Simulation summary

When Al6As3SbP2 [Cm] is calculated with PBE (remark: doubtful: it includes the strain energy of another functional's geometry), the mixing energy relative to Al2AsSb and Al2AsP in the R3m structure is 1.718 meV per atom.